{"formula": "the aqueous equilibrium [YF4(H2O)3]⁻ + F⁻ ⇌ [YF5(H2O)]²⁻ + 2 H2O", "xc": "PBE0-D3(BJ)/SMD//B3LYP-D4 with no outer waters", "remark": "the same calculation in ωB97M-V/SMD missed its lab check; the method's mean absolute error on like measurements is 8.8 log units", "base-10 logarithm of the binding constant K at 25 °C": 13.1}
{"formula": "addition of one C2H2N3⁻ ligand to [Cu(H2O)4]⁺ in water to form neutral [Cu(C2H3N3)(OH)] with loss of 3 H2O", "case": "ligand, in any protonation state: 1,2,4-triazole", "xc": "ωB97M-V/SMD//B3LYP-D4 with 12 explicit outer waters", "remark": "this method missed its lab check; the method's mean absolute error on like measurements is 1.8 log units", "base-10 logarithm of the binding constant K at 25 °C": 5.4, "standard free energy of reaction (ΔG°_r, 25 °C) [kJ/mol]": -30.7}